With rVV10, we obtain for IBrCl2 (P-1) (at a pressure of 2 GPa) an atomic volume of 28.4 Å³ per atom.